Calculated properties

r²SCAN run on initially clean Al(111) with 4.8 Cl atoms added per nm², recoil ejection of AlCl from the surface, kick along the outward normal to the group fragment of 1 Al and 1 Cl as a whole with ligands that it shared with its neighbours, which has 9 Al-Al and 1 Cl-Al bonds to the surface and whose Al lies 5.60 Å below the highest atom, 0.83 nm² cell at 0 K finished: mean Al-Al anchoring bond length, pre-kick = 2.88 angstrom, chlorine–aluminum bond length to the surface before the kick = 2.17 angstrom, intra-group Al-Cl bond length in the unkicked structure = 2.75 angstrom, initial net Bader charge of the group = -0.55 e, Bader charge on the kicked Al atom before the kick = 0.29 e, mean Bader charge on the bonded Al neighbors before the kick = 0.29 e